| formula | case | functional | remark | EA (bulk band edge, mean of both faces) [eV] |
|---|---|---|---|---|
| freestanding ZrO2 membrane with (111) faces and 2 cation layers, derived from the monoclinic P21/c polymorph | adsorbate-free | r²SCAN+rVV10 | not checked against measurements; the k-mesh can miss a band edge | 3.05 |
| freestanding Hf0.5Zr0.5O2 membrane with (-111) faces and 5 cation layers, derived from the monoclinic P21/c polymorph | interleaved Hf and Zr planes, top and bottom surfaces each with 1 HCl adsorbed per 44 Å² cell | one-shot HSE06 on r²SCAN+rVV10 orbitals and geometries | not checked against measurements; sensitive to the arrangement of H; the k-mesh can miss a band edge | 2.65 |